At the r²SCAN+U level, MgSc2VO6 (P1) shows a hole effective mass along a direction 10° from [111] of 7.7 m0 and a hole effective mass along a direction 18° from [01−1] of 12 m0.
At the r²SCAN+rVV10 level, Sn3As2Te2S4 (R-3m) shows a valence-band hole effective mass within the ab plane of 0.18 m0 and a hole effective mass along the c axis of 0.25 m0.
According to DFT (r2SCAN), alpha-AgVO3 (C2/c) has a hole effective mass at 34° from the c* axis of 1.2 m0, a hole effective mass at 34 degrees from the crystallographic a direction of 3.7 m0 and a hole eff. mass (b direction) of 4.4 m0.
According to DFT (r2SCAN), SnP4O12 (C2/c) has a hole effective mass along the c axis of 4.4 m0, a hole eff. mass (b direction) of 30 m0 and a hole effective mass perpendicular to the bc plane of 47 m0.
At the r²SCAN+U level, Tl2InUI6 (R3) shows a valence-band hole effective mass within the ab plane of 4.1 m0 and a hole effective mass along the c axis of 7.0 m0.
According to r²SCAN+rVV10, Tl3Y2ScTe6 (C2/m) has a hole effective mass at 2° from the c* axis of 0.15 m0 and a mh* perpendicular to that direction of 0.27 m0.
At the DFT (r2SCAN) level, Na3Li2ReO6 (C2/m) shows a mh* along a of 2.8 m0 and a hole eff. mass (b direction) of 3.5 m0.
At the DFT (r2SCAN) level, TaNbO5 (Pnma) shows a hole eff. mass (b direction) of 1.2 m0, a hole effective mass along the c axis of 9.2 m0 and a mh* along a of 28 m0.
At the DFT (r2SCAN) level, NaGaSbH (P3m1) shows a valence-band hole effective mass within the ab plane of 0.26 m0 and a hole effective mass along the c axis of 8.8 m0.
At the DFT (r2SCAN) level, La2O2(CO3) (C2/c) shows a hole eff. mass (b direction) of 1.6 m0, a mh* along a of 1.6 m0 and an effective mass of holes along c* of 8.4 m0.
At the DFT (r2SCAN) level, Sm3Si6N11 (P4bm) shows a valence-band hole effective mass within the ab plane of 2.4 m0 and a hole effective mass along the c axis of 0.91 m0.
According to r²SCAN+U, KFeGaF6 (C2/c) has a mh* along a of 38 m0.
At the DFT (r2SCAN) level, Cu3Ta7O19 (P63/m) shows a valence-band hole effective mass within the ab plane of 3.1 m0 and a hole effective mass along the c axis of 8.1 m0.
According to r²SCAN+rVV10, BaThSb2 (R-3m) has a valence-band hole effective mass within the ab plane of 0.35 m0 and a hole effective mass along the c axis of 0.65 m0.
At the r²SCAN+rVV10 level, Ag2CdSiTe4 (I-42m) shows a valence-band hole effective mass within the ab plane of 0.52 m0 and a hole effective mass along the c axis of 0.51 m0.
According to r²SCAN+U, FeAm3O6 (Cmc21) has a mh* along a of 1.6 m0, a hole eff. mass (b direction) of 3.8 m0 and a hole effective mass along the c axis of 4.3 m0.
At the r²SCAN+rVV10 level, Tl2CuNpCl8 (P2/m) shows a hole effective mass at 8° from the a* axis of 1.7 m0, an effective mass of holes at 8° to the c-axis of 5.0 m0 and a hole eff. mass (b direction) of 5.5 m0.
According to DFT (r2SCAN), NaGdTi2O6 (Pmn21) has a mh* along a of 4.9 m0, a hole effective mass along the c axis of 5.0 m0 and a hole eff. mass (b direction) of 5.7 m0.
According to DFT (r2SCAN), LiScW2O8 (C2/c) has a hole effective mass at 2° from the c* axis of 2.6 m0, a hole eff. mass (b direction) of 5.8 m0 and a hole effective mass at 2 degrees from the crystallographic a direction of 7.9 m0.
At the DFT (r2SCAN) level, Ca7HfN6 (Ibam) shows a hole effective mass along the c axis of 1.7 m0, a mh* along a of 2.5 m0 and a hole eff. mass (b direction) of 2.6 m0.
At the DFT (r2SCAN) level, CdTcO4Cl (C2/m) shows a hole eff. mass (b direction) of 3.1 m0 and a mh* along a of 7.4 m0.
At the DFT (r2SCAN) level, LiEu2Al(CN2)4 (C2/c) shows a mh* along [101] of 18 m0.
At the r²SCAN+rVV10 level, SrAu2SiSe4 (I222) shows a hole effective mass along the c axis of 0.27 m0, a hole eff. mass (b direction) of 0.44 m0 and a mh* along a of 1.9 m0.
According to r²SCAN+U, Sr2Pb2CuFeO6 (Pnc2) has a hole effective mass along the c axis of 0.41 m0 and a hole eff. mass (b direction) of 0.55 m0.